Relaxed structures from a DFT study of Ga on Si's site near the interface of SiO2 on the polar faces of GaN

They can include metastable forms and reference structures, such as a clean host or a free molecule. Learned potentials proposed many of the starting structures, and made any amorphous part.

A periodic cell (Ga80H6N75O73Si32, charge -1), relaxed in HSE06:
266
Lattice="11.4786 0 0 -0.4415 11.4701 0 0.483 -0.349 25.1699" pbc="T T T"
N 2.296 8.846 0.443
N 8.449 7.203 0.512
N 4.581 11.116 0.607
N 9.374 4.183 0.701
N 6.24 4.878 0.745
N 3.217 5.73 0.715
N 0.113 6.478 0.72
N 5.401 8.011 0.694
N 1.884 0.465 0.845
N 1.002 3.467 0.849
N 10.701 9.563 0.824
N 7.708 10.35 0.848
N 10.303 1.188 0.906
N 7.188 1.925 0.898
N 4.103 2.718 0.962
Ga 4.065 9.349 1.226
Ga 8.005 5.43 1.27
Ga 1.875 7.058 1.272
Ga 10.249 7.734 1.257
Ga 7.189 8.545 1.331
Ga 1.021 10.092 1.315
Ga 6.747 0.114 1.39
Ga 3.709 0.883 1.362
Ga 8.967 2.431 1.44
Ga 2.757 3.991 1.436
Ga 11.116 4.737 1.368
Ga 4.99 6.199 1.376
Ga 0.555 1.703 1.501
Ga 5.87 3.183 1.527
Ga 9.445 10.887 1.492
N 1.894 7.038 3.246
N 10.246 7.769 3.237
N 4.086 9.314 3.216
N 6.743 0.118 3.342
N 3.672 0.887 3.33
N 11.142 4.718 3.317
N 8.053 5.49 3.252
N 4.98 6.25 3.311
N 7.183 8.531 3.275
N 1.016 10.066 3.272
N 0.577 1.674 3.416
N 8.944 2.435 3.384
N 5.861 3.188 3.433
N 2.762 3.972 3.363
N 9.41 10.841 3.409
Ga 0.115 6.516 3.907
Ga 8.501 7.255 3.935
Ga 5.407 8.044 3.923
Ga 2.342 8.809 3.926
Ga 10.735 9.535 3.94
Ga 1.906 0.372 3.968
Ga 10.28 1.166 4.022
Ga 7.182 1.898 4.013
Ga 4.078 2.676 4.007
Ga 0.998 3.47 4.001
Ga 9.37 4.236 3.964
Ga 6.31 4.991 3.985
Ga 3.211 5.76 3.956
Ga 7.628 10.312 3.969
Ga 4.536 11.076 3.964
N 1.894 0.37 5.912
N 7.168 1.911 5.94
N 4.077 2.683 5.946
N 1.004 3.455 5.925
N 9.373 4.237 5.905
N 6.304 4.991 5.923
N 3.228 5.743 5.896
N 0.126 6.509 5.87
N 8.504 7.267 5.888
N 5.423 8.04 5.884
N 2.349 8.811 5.876
N 10.742 9.545 5.882
N 7.63 10.315 5.914
N 4.539 11.082 5.917
N 10.279 1.156 5.958
Ga 8.934 2.447 6.539
Ga 11.149 4.717 6.535
Ga 1.908 7.023 6.504
Ga 10.269 7.779 6.531
Ga 9.412 10.809 6.536
Ga 6.75 0.122 6.566
Ga 3.65 0.89 6.568
Ga 0.591 1.665 6.558
Ga 5.85 3.208 6.572
Ga 2.758 3.972 6.583
Ga 8.055 5.499 6.591
Ga 4.984 6.261 6.573
Ga 7.186 8.538 6.562
Ga 4.108 9.301 6.567
Ga 1.013 10.062 6.559
N 1.935 7.02 8.424
N 6.761 0.131 8.508
N 3.641 0.895 8.506
N 0.601 1.659 8.496
N 8.919 2.451 8.457
N 5.841 3.222 8.508
N 2.739 3.973 8.522
N 11.149 4.692 8.471
N 8.043 5.5 8.54
N 4.996 6.261 8.523
N 10.267 7.779 8.475
N 7.202 8.546 8.514
N 4.125 9.298 8.526
N 1.014 10.057 8.514
N 9.436 10.796 8.476
Ga 10.267 1.163 8.997
Ga 0.163 6.499 8.993
Ga 7.16 1.943 9.137
Ga 9.377 4.216 9.139
Ga 2.336 8.775 9.134
Ga 7.671 10.334 9.149
Ga 4.54 11.118 9.123
Ga 1.889 0.366 9.194
Ga 4.075 2.699 9.156
Ga 0.986 3.436 9.2
Ga 6.278 4.979 9.248
Ga 3.226 5.747 9.178
Ga 8.514 7.273 9.191
Ga 5.465 8.017 9.193
Ga 10.75 9.524 9.194
N 10.229 1.177 10.863
N 0.229 6.498 10.851
N 7.132 1.956 11.063
N 4.051 2.699 11.051
N 9.365 4.214 11.079
N 3.248 5.736 11.091
N 2.378 8.776 11.08
N 7.738 10.37 11.085
N 4.525 11.127 11.075
N 1.86 0.344 11.163
N 0.917 3.405 11.218
N 6.255 4.987 11.223
N 8.52 7.276 11.155
N 5.499 8.053 11.195
N 10.784 9.465 11.223
Ga 4.135 9.329 11.458
Ga 8.922 2.407 11.632
Ga 11.122 4.83 11.616
Ga 9.537 10.9 11.641
Ga 6.78 0.162 11.663
Ga 0.436 1.54 11.681
Ga 10.357 7.581 11.656
Ga 3.631 0.95 11.767
Ga 5.788 3.169 11.836
Ga 2.759 3.955 11.823
Ga 8.035 5.471 11.797
Ga 1.908 6.968 11.762
Ga 4.936 6.268 11.927
Ga 7.281 8.626 11.863
Ga 1.086 10.016 11.899
O 10.63 6.087 13.045
O 10.977 0.323 13.134
H 2.728 4.011 13.347
H 1.656 6.89 13.266
O 6.665 -0.146 13.41
O 9.005 2.033 13.392
O 3.603 1.191 13.54
O 5.594 2.953 13.622
O 8.189 5.463 13.603
O 7.465 8.989 13.644
O 4.788 6.535 13.732
O 1.455 9.795 13.655
Si 9.865 0.959 14.205
Si 9.63 5.644 14.268
Si 7.116 10.4 14.372
Si 4.581 2.05 14.499
O 8.534 11.171 14.722
O 10.187 4.296 14.929
O 2.914 7.965 14.917
Si 2.338 9.464 14.946
O 3.658 10.376 15.018
Si 3.904 6.712 15.062
O 2.907 5.463 15.297
O 9.755 6.878 15.335
O 10.645 1.708 15.398
O 1.082 3.498 15.428
O 3.658 2.961 15.469
O 5.35 1.11 15.589
O 6.203 10.26 15.711
Si 11.024 3.235 15.821
Si 2.548 4.011 15.875
Si 4.789 11.022 15.961
O 7.581 5.928 16.248
O 1.501 9.653 16.313
O 4.778 6.94 16.457
Si 8.687 7.112 16.505
O 7.858 3.153 16.552
O 8.297 8.682 16.627
O 10.517 10.061 16.94
Si 7.209 4.52 16.992
O 5.639 4.623 17.289
O 10.677 3.372 17.393
O 2.46 4.151 17.47
Si 0.501 9.668 17.543
Si 9.039 9.807 17.544
O 4.341 10.805 17.507
Si 5.195 6.124 17.788
O 8.11 11.102 17.824
Ga 9.041 2.933 17.957
O 9.169 6.784 18.022
O 0.496 8.214 18.297
O 7.96 4.633 18.558
O 0.951 10.817 18.609
O 6.483 6.732 18.657
O 3.967 5.91 18.805
Si 2.695 4.891 18.855
Si 4.876 -0.191 19.04
Si 8.011 6.229 19.012
O 9.381 9.273 19.042
Si 7.988 0.337 19.207
O 8.56 1.83 19.241
O 1.418 5.818 19.216
O 6.398 0.246 19.315
O 3.968 1.14 19.268
Si 0.931 7.313 19.577
O 2.957 3.682 19.887
O 3.972 10.028 19.999
Si 1.198 -0.098 20.12
O 1.646 1.447 20.312
Si 3.138 2.124 20.256
O 2.164 8.079 20.28
Si 9.442 10.106 20.428
O 8.504 6.568 20.501
O 8.113 10.997 20.504
O 10.696 11.121 20.543
O 11.153 7.08 20.602
Si 2.827 9.388 20.958
O 1.684 10.52 21.126
Si 9.725 7.321 21.296
O 9.498 8.907 21.492
O 3.978 2.213 21.636
O 5.328 0.038 22.348
O 3.232 8.916 22.468
Si 4.816 1.484 22.79
O 9.625 6.721 22.819
O 5.721 8.955 23.422
O 4.928 4.493 23.495
O 11.053 4.593 23.545
O 1.125 7.635 23.522
O 6.025 2.242 23.566
O 9.783 2.23 23.617
O 8.358 4.403 23.64
O 2.332 5.034 23.562
O 1.104 1.164 23.734
O 6.96 6.559 23.662
O 7.773 -0.258 23.822
O 4.263 6.915 23.813
O 8.312 8.625 23.832
Si 2.293 8.686 23.79
O 9.89 10.645 23.832
Ga 5.586 10.697 23.785
O 3.671 1.055 23.927
Ga 0.769 5.885 23.935
Si 8.513 7.04 23.948
O 1.654 10.188 23.891
Ga 6.597 3.997 23.968
Ga 10.841 0.883 24.105
Si 9.788 3.765 24.051
Si 3.777 5.382 24.093
Si 5.726 7.556 24.098
Si 2.307 0.272 24.257
Si 8.429 10.157 24.253
H 7.643 1.539 25.044
H 1.495 3.063 24.998
H 11.129 9.334 24.979
H 4.665 2.381 25.118

A periodic cell (Ga80H6N75O73Si32, net moment 1 μB), relaxed in HSE06:
266
Lattice="11.4786 0 0 -0.4415 11.4701 0 0.483 -0.349 25.1699" pbc="T T T"
N 2.296 8.853 0.445
N 8.453 7.216 0.514
N 4.587 11.121 0.611
N 9.375 4.191 0.709
N 6.242 4.887 0.748
N 3.217 5.738 0.722
N 0.112 6.485 0.726
N 5.406 8.017 0.695
N 10.706 9.572 0.831
N 7.714 10.352 0.849
N 1.887 0.47 0.855
N 10.308 1.197 0.916
N 7.192 1.931 0.905
N 1.005 3.475 0.856
N 4.106 2.727 0.971
Ga 4.067 9.355 1.219
Ga 8.007 5.441 1.264
Ga 1.875 7.067 1.267
Ga 10.25 7.744 1.256
Ga 7.191 8.551 1.33
Ga 1.024 10.098 1.319
Ga 6.753 0.118 1.385
Ga 3.715 0.89 1.357
Ga 8.971 2.44 1.441
Ga 2.759 4 1.438
Ga 11.117 4.745 1.367
Ga 4.992 6.207 1.372
Ga 0.559 1.71 1.503
Ga 5.875 3.192 1.526
Ga 9.448 10.896 1.491
N 1.893 7.053 3.249
N 10.246 7.783 3.245
N 4.086 9.324 3.219
N 6.747 0.127 3.345
N 3.674 0.897 3.335
N 11.141 4.73 3.323
N 8.054 5.503 3.254
N 4.981 6.262 3.312
N 7.184 8.542 3.28
N 1.017 10.078 3.28
N 0.578 1.685 3.422
N 8.947 2.445 3.392
N 5.864 3.198 3.439
N 2.762 3.984 3.37
N 9.412 10.853 3.416
Ga 3.211 5.778 3.943
Ga 0.115 6.53 3.899
Ga 8.502 7.267 3.933
Ga 5.408 8.056 3.918
Ga 2.344 8.823 3.925
Ga 10.737 9.548 3.941
Ga 1.907 0.384 3.963
Ga 10.283 1.177 4.021
Ga 7.186 1.907 4.007
Ga 4.08 2.687 3.999
Ga 0.995 3.481 3.995
Ga 9.369 4.248 3.96
Ga 6.311 5.004 3.976
Ga 7.631 10.322 3.966
Ga 4.54 11.085 3.956
N 1.893 0.387 5.916
N 7.173 1.921 5.943
N 4.076 2.698 5.949
N 0.995 3.468 5.927
N 9.367 4.25 5.91
N 6.303 5.007 5.923
N 3.227 5.768 5.889
N 0.124 6.527 5.872
N 8.502 7.281 5.895
N 5.422 8.055 5.89
N 2.349 8.834 5.886
N 10.745 9.563 5.894
N 7.634 10.328 5.92
N 4.543 11.094 5.92
N 10.284 1.169 5.969
Ga 3.65 0.898 6.547
Ga 8.938 2.458 6.534
Ga 5.857 3.222 6.548
Ga 2.75 4 6.546
Ga 11.143 4.737 6.522
Ga 1.905 7.044 6.493
Ga 10.268 7.796 6.525
Ga 9.412 10.824 6.538
Ga 6.754 0.132 6.559
Ga 0.593 1.677 6.559
Ga 8.052 5.513 6.585
Ga 4.983 6.276 6.562
Ga 7.185 8.552 6.559
Ga 4.11 9.315 6.565
Ga 1.014 10.085 6.563
N 1.93 7.05 8.42
N 6.765 0.14 8.514
N 3.645 0.904 8.499
N 0.609 1.673 8.52
N 8.923 2.459 8.464
N 5.846 3.231 8.496
N 2.721 4.014 8.486
N 11.136 4.719 8.466
N 8.034 5.51 8.549
N 4.992 6.275 8.525
N 10.262 7.803 8.476
N 7.196 8.561 8.521
N 4.127 9.317 8.54
N 1.017 10.094 8.538
N 9.434 10.816 8.488
Ga 10.268 1.177 9.006
Ga 0.159 6.526 8.98
Ga 7.164 1.948 9.12
Ga 4.052 2.731 9.052
Ga 9.372 4.225 9.13
Ga 2.333 8.799 9.13
Ga 4.549 11.134 9.112
Ga 1.91 0.395 9.209
Ga 0.978 3.472 9.166
Ga 6.266 4.987 9.229
Ga 3.216 5.777 9.16
Ga 8.51 7.289 9.178
Ga 5.462 8.028 9.193
Ga 10.749 9.547 9.191
Ga 7.673 10.343 9.156
N 0.225 6.533 10.842
N 10.242 1.193 10.887
N 3.991 2.763 10.938
N 7.128 1.955 11.066
N 9.357 4.214 11.081
N 3.229 5.771 11.082
N 8.507 7.282 11.145
N 2.375 8.809 11.079
N 7.741 10.374 11.102
N 4.537 11.155 11.092
N 0.899 3.453 11.19
N 6.221 4.959 11.243
N 5.484 8.056 11.213
N 10.795 9.495 11.22
N 1.932 0.411 11.277
Ga 4.131 9.347 11.457
Ga 0.452 1.598 11.639
Ga 11.103 4.871 11.59
Ga 10.346 7.617 11.64
Ga 6.802 0.162 11.698
Ga 3.754 1.05 11.713
Ga 8.922 2.413 11.659
Ga 5.727 3.122 11.708
Ga 9.538 10.907 11.663
Ga 2.722 4.008 11.77
Ga 8.018 5.472 11.759
Ga 1.895 7.006 11.759
Ga 4.913 6.271 11.939
Ga 7.272 8.624 11.869
Ga 1.092 10.036 11.912
O 10.608 6.162 13.021
O 10.898 0.256 13.182
O 4.919 2.057 13.193
H 2.725 3.922 13.299
H 1.677 6.92 13.272
O 8.878 1.915 13.403
O 6.175 11.247 13.424
O 8.182 5.407 13.559
O 7.423 8.923 13.665
O 1.473 9.753 13.656
O 4.773 6.359 13.762
Si 9.775 0.871 14.233
Si 9.628 5.611 14.203
Si 7.051 10.321 14.399
O 10.241 4.178 14.636
Si 4.99 2.403 14.803
O 8.448 11.103 14.789
O 6.086 3.615 14.907
O 3.146 8.051 14.913
Si 2.37 9.469 14.948
O 3.527 10.616 14.982
Si 3.911 6.641 15.096
O 3.533 2.892 15.301
O 2.794 5.454 15.284
O 10.56 1.66 15.416
O 9.728 6.662 15.422
O 0.995 3.449 15.636
O 5.436 1.163 15.724
Si 10.893 3.202 15.726
O 6.078 10.188 15.7
Si 2.505 3.988 15.89
O 7.381 5.851 16.022
Si 4.731 11.047 15.982
Si 6.838 4.321 16.161
O 1.509 9.528 16.3
O 4.766 6.708 16.505
Si 8.57 6.853 16.53
O 8.039 3.306 16.614
O 8.265 8.433 16.712
O 10.494 9.862 16.89
O 10.279 3.579 17.242
O 5.732 4.427 17.346
O 2.625 4.056 17.474
Si 0.487 9.555 17.522
O 4.242 10.782 17.495
Si 9.041 9.587 17.56
Si 5.273 5.918 17.847
O 8.068 10.85 17.793
O 9.05 6.333 17.978
Ga 8.667 3.177 18.343
O 0.524 8.122 18.302
O 0.917 10.753 18.541
O 6.528 6.544 18.689
Si 2.741 4.807 18.881
O 4.05 5.757 18.883
Si 4.854 -0.248 19.043
Si 7.99 0.16 19.144
O 8.626 1.615 19.127
O 1.445 5.734 19.143
O 9.462 9.129 19.062
O 6.396 0.137 19.247
Si 8.006 6.017 19.195
O 4.001 1.113 19.284
O 8.075 4.441 19.449
Si 0.96 7.216 19.577
O 2.887 3.601 19.92
O 3.935 9.983 19.996
Si 1.172 -0.174 20.063
O 1.667 1.345 20.302
Si 3.137 2.056 20.283
O 2.217 7.95 20.274
Si 9.482 10.041 20.41
O 10.651 11.155 20.441
O 8.495 6.805 20.515
O 8.088 10.831 20.46
O 11.194 6.976 20.61
Si 2.801 9.302 20.942
O 1.591 10.368 21.06
Si 9.79 7.342 21.32
O 9.711 8.939 21.546
O 3.968 2.186 21.658
O 5.34 0.036 22.347
O 3.217 8.894 22.463
Si 4.829 1.477 22.806
O 9.66 6.721 22.838
O 5.72 8.956 23.422
O 4.924 4.482 23.507
O 1.108 7.646 23.536
O 6.035 2.243 23.576
O 9.777 2.229 23.63
O 11.067 4.579 23.556
O 2.331 5.048 23.567
O 1.116 1.178 23.747
O 8.364 4.413 23.65
O 6.972 6.564 23.666
O 7.782 -0.252 23.827
O 4.275 6.912 23.817
O 8.322 8.634 23.812
Si 2.284 8.691 23.791
Ga 5.599 10.696 23.783
O 3.691 1.046 23.949
Ga 0.762 5.891 23.935
Si 8.526 7.049 23.942
O 1.664 10.2 23.884
O 9.904 10.653 23.853
Ga 6.603 4.004 23.961
Ga 10.851 0.893 24.11
Si 9.791 3.767 24.055
Si 3.779 5.385 24.095
Si 5.735 7.557 24.096
Si 2.315 0.279 24.267
Si 8.44 10.162 24.252
H 1.496 3.07 25.005
H 11.132 9.343 24.986
H 7.648 1.549 25.05
H 4.668 2.395 25.126

A periodic cell (Ga80H6N75O73Si32, charge +1), relaxed in HSE06:
266
Lattice="11.4786 0 0 -0.4415 11.4701 0 0.483 -0.349 25.1699" pbc="T T T"
N 2.313 8.861 0.441
N 8.469 7.219 0.51
N 4.6 11.133 0.61
N 9.392 4.201 0.714
N 6.255 4.898 0.748
N 3.229 5.75 0.727
N 0.128 6.497 0.73
N 5.419 8.026 0.695
N 1.904 0.482 0.847
N 10.723 9.581 0.83
N 10.322 1.205 0.911
N 7.207 1.942 0.901
N 1.02 3.488 0.857
N 7.729 10.362 0.854
N 4.12 2.739 0.968
Ga 10.263 7.753 1.247
Ga 4.082 9.366 1.207
Ga 3.731 0.902 1.347
Ga 8.021 5.449 1.254
Ga 1.889 7.08 1.261
Ga 7.209 8.557 1.315
Ga 1.043 10.109 1.304
Ga 6.768 0.129 1.373
Ga 8.987 2.449 1.431
Ga 2.774 4.013 1.435
Ga 11.132 4.757 1.362
Ga 5.006 6.217 1.366
Ga 0.572 1.72 1.488
Ga 5.889 3.204 1.516
Ga 9.465 10.906 1.483
N 10.263 7.794 3.247
N 4.101 9.337 3.22
N 6.764 0.141 3.341
N 3.689 0.912 3.333
N 11.158 4.745 3.328
N 8.07 5.515 3.255
N 4.995 6.274 3.315
N 1.909 7.067 3.256
N 7.202 8.553 3.276
N 1.035 10.091 3.278
N 0.594 1.699 3.416
N 8.963 2.458 3.391
N 5.879 3.21 3.436
N 2.777 3.999 3.375
N 9.43 10.865 3.414
Ga 1.922 0.399 3.947
Ga 3.226 5.792 3.939
Ga 0.132 6.543 3.894
Ga 8.518 7.278 3.923
Ga 5.426 8.069 3.902
Ga 2.359 8.836 3.918
Ga 10.753 9.561 3.928
Ga 7.648 10.334 3.95
Ga 4.557 11.101 3.94
Ga 10.3 1.19 4.009
Ga 7.203 1.92 3.995
Ga 4.097 2.7 3.988
Ga 1.009 3.493 3.985
Ga 9.385 4.26 3.951
Ga 6.329 5.016 3.963
N 1.908 0.405 5.91
N 7.191 1.938 5.939
N 4.094 2.714 5.949
N 1.009 3.482 5.926
N 9.387 4.265 5.913
N 6.322 5.021 5.92
N 3.24 5.785 5.903
N 0.143 6.541 5.887
N 8.521 7.293 5.896
N 5.443 8.069 5.886
N 2.363 8.847 5.9
N 10.76 9.577 5.892
N 7.651 10.343 5.914
N 4.561 11.113 5.914
N 10.301 1.184 5.967
Ga 6.775 0.15 6.541
Ga 3.665 0.913 6.531
Ga 0.608 1.693 6.548
Ga 8.954 2.473 6.523
Ga 5.876 3.236 6.536
Ga 2.763 4.008 6.53
Ga 11.16 4.748 6.516
Ga 5.007 6.291 6.54
Ga 1.918 7.059 6.495
Ga 10.282 7.813 6.513
Ga 7.207 8.569 6.543
Ga 4.135 9.335 6.536
Ga 1.023 10.109 6.543
Ga 9.428 10.841 6.523
Ga 8.07 5.526 6.576
N 6.789 0.16 8.503
N 3.657 0.92 8.493
N 0.626 1.695 8.518
N 8.941 2.475 8.46
N 5.864 3.25 8.495
N 2.732 4.021 8.486
N 11.156 4.734 8.478
N 5.017 6.29 8.521
N 1.943 7.069 8.466
N 10.279 7.819 8.482
N 7.22 8.578 8.516
N 4.157 9.342 8.526
N 1.025 10.125 8.538
N 9.454 10.831 8.482
N 8.052 5.524 8.553
Ga 10.287 1.193 8.996
Ga 4.073 2.741 9.036
Ga 0.144 6.534 8.965
Ga 7.184 1.964 9.11
Ga 9.388 4.235 9.126
Ga 3.261 5.763 9.102
Ga 2.368 8.866 9.058
Ga 7.692 10.364 9.142
Ga 4.575 11.165 9.09
Ga 1.923 0.427 9.207
Ga 0.989 3.479 9.179
Ga 6.29 5 9.224
Ga 8.526 7.302 9.173
Ga 5.488 8.05 9.166
Ga 10.757 9.566 9.184
N 10.259 1.21 10.874
N 4.004 2.787 10.922
N 0.218 6.545 10.876
N 7.139 1.976 11.062
N 9.378 4.23 11.076
N 3.253 5.783 11.091
N 8.529 7.284 11.145
N 2.408 8.867 11.071
N 7.762 10.39 11.092
N 4.557 11.186 11.068
N 0.915 3.46 11.223
N 5.507 8.078 11.189
N 10.806 9.501 11.235
N 1.95 0.429 11.295
N 6.22 4.987 11.269
Ga 1.942 7.067 11.313
Ga 4.191 9.392 11.446
Ga 8.937 2.427 11.649
Ga 11.11 4.853 11.648
Ga 6.826 0.183 11.699
Ga 3.778 1.072 11.71
Ga 0.443 1.593 11.708
Ga 5.737 3.133 11.707
Ga 10.334 7.632 11.693
Ga 9.548 10.937 11.657
Ga 2.735 3.99 11.776
Ga 8.037 5.476 11.765
Ga 7.303 8.64 11.849
Ga 4.944 6.329 11.924
Ga 1.081 10.078 11.896
O 10.671 6.136 13.076
O 10.973 0.326 13.157
O 4.905 2.005 13.156
H 2.846 3.992 13.298
O 8.888 1.903 13.376
O 6.162 11.154 13.392
O 8.221 5.38 13.546
O 7.465 8.872 13.645
O 1.486 9.592 13.62
O 4.572 6.711 13.719
Si 9.81 0.901 14.232
Si 9.642 5.575 14.258
Si 7.098 10.278 14.368
O 8.499 11.073 14.682
Si 4.982 2.342 14.777
O 10.229 4.18 14.771
O 6.004 3.607 14.858
Si 2.254 9.522 15
O 3.632 10.323 14.962
Si 3.92 6.538 15.157
O 3.513 2.752 15.302
O 2.881 5.316 15.252
O 2.678 7.818 15.255
O 10.562 1.648 15.427
O 9.67 6.711 15.399
O 1.014 3.39 15.476
O 5.411 1.049 15.626
O 6.148 10.133 15.684
Si 10.916 3.181 15.873
Si 2.486 3.85 15.881
H 2.003 7.471 15.86
O 7.336 5.792 16.02
Si 4.788 10.951 15.974
Si 6.802 4.228 16.172
O 1.398 9.727 16.305
O 4.758 6.748 16.513
Si 8.506 6.825 16.522
O 7.918 3.213 16.6
O 8.178 8.404 16.726
O 10.395 9.847 16.849
O 5.599 4.4 17.267
O 10.554 3.434 17.393
O 2.548 4.017 17.453
O 4.244 10.744 17.469
Si 0.359 9.618 17.552
Si 8.949 9.57 17.559
O 7.965 10.817 17.77
Si 5.257 5.868 17.858
O 9.046 6.336 17.952
Ga 8.893 3.154 18.169
O 0.542 8.131 18.204
O 0.771 10.787 18.584
O 6.522 6.443 18.692
O 3.984 5.748 18.832
Si 2.676 4.787 18.856
Si 4.828 -0.228 19.022
O 8.653 1.613 19.044
Si 7.956 0.21 19.106
O 1.403 5.753 19.091
O 9.468 9.176 19.052
O 6.351 0.207 19.219
O 3.915 1.101 19.227
Si 8.031 5.916 19.165
O 8.151 4.351 19.338
Si 0.932 7.237 19.528
O 2.838 3.597 19.907
O 3.911 10.002 19.972
Si 1.101 -0.157 20.128
O 2.198 7.97 20.207
Si 3.104 2.051 20.27
O 1.635 1.346 20.362
Si 9.412 10.065 20.422
O 8.02 10.849 20.425
O 8.487 6.729 20.489
O 11.168 7.051 20.561
O 10.597 11.159 20.554
Si 2.781 9.306 20.913
O 1.562 10.356 21.056
Si 9.747 7.338 21.286
O 9.588 8.926 21.532
O 3.992 2.184 21.61
O 5.333 0.041 22.346
O 3.21 8.869 22.422
Si 4.839 1.495 22.783
O 9.66 6.726 22.816
O 5.712 8.967 23.424
O 4.929 4.485 23.515
O 1.11 7.662 23.544
O 9.778 2.237 23.643
O 6.052 2.255 23.551
O 11.081 4.588 23.562
O 2.338 5.058 23.573
O 1.121 1.18 23.745
O 8.38 4.437 23.666
O 6.975 6.566 23.661
O 7.797 -0.249 23.829
O 4.281 6.921 23.819
O 8.316 8.629 23.835
Si 2.302 8.696 23.771
Ga 5.612 10.71 23.77
O 3.695 1.092 23.934
Ga 6.616 4.013 23.945
Ga 0.771 5.905 23.931
Si 8.535 7.041 23.931
O 1.713 10.215 23.873
O 9.918 10.649 23.857
Ga 10.856 0.894 24.096
Si 9.805 3.777 24.056
Si 3.787 5.394 24.096
Si 5.744 7.565 24.091
Si 2.335 0.297 24.254
Si 8.451 10.161 24.252
H 7.666 1.562 25.046
H 1.512 3.09 25.005
H 11.145 9.35 24.984
H 4.674 2.408 25.122
